First-principles data

With HSE, we obtain for Mg₂HgCdSe₄ (I4̄2m) an enthalpy of formation of -0.97 eV per atom.

With r²SCAN, we obtain for Cu₆Zn₂Ge (Cmcm) an enthalpy of formation of -0.03 eV per atom.

Experiment gives Cu2ZnSiTe4 (I-42m) a band gap of 1.47 eV (stannite, 300 K, direct). With an optimally tuned hybrid with spin-orbit coupling, we obtain for stannite Cu₂ZnSiTe₄ (I4̄2m) a computed band-gap energy of 0.94 eV.

With r²SCAN+U, we obtain for MoP₂O₇ (C2) a mean free path at which the normalized cumulative κ_ph reaches 0.5 at 300 K in r²SCAN+U BTE calculations of 44.9 nm and a 4-phonon to total scattering rate ratio τ_4ph⁻¹/τ_tot⁻¹ for heat-carrying modes (phonon BTE, r2SCAN+U, 300 K) of 9.5 %.